When Si replacing P in Ag5PS4Cl2 in Amm2 (1 in 4) is calculated with r²SCAN, the ΔE_sub is -0.59 eV.

We ran Stillinger-Weber (force field) on a sheet of W2MoTe2SSe3 and found that its alloy formation energy referenced to the corresponding W2MoS3Se3 and W2MoTe3Se3 sheets is 28.70 meV per atom.